Simulation summary

We ran rVV10 on GeBiSb3Se7 [P3m1, trigonal] and found that its calculated energy separation between the highest filled and lowest empty states is 0.020 eV.